Calculated properties

Si₂SSe₃ (C2)
functional: PET-OMat-S (machine-learned potential)
lowest zone-centre optic mode frequency (negative when imaginary): 54.66 1/cm

Cu₄In₃ScO₈ (P2/m)
functional: MACE-MPA-0 (machine-learned potential)
lowest zone-centre optic mode frequency (negative when imaginary): 33.39 1/cm

KAs₄O₆I (P6/mmm)
functional: DFT (LDA)
lowest zone-centre optic mode frequency (negative when imaginary): 48.04 1/cm

Hf₂SnSiO₈ (I4̄m2), (100) biaxial strain, ε = +3%
functional: DFT-PBEsol
lowest zone-centre optic mode frequency (negative when imaginary): -49.27 1/cm
mean electronic dielectric constant ε∞: 4.439
static refractive index n(0) averaged over directions: 2.107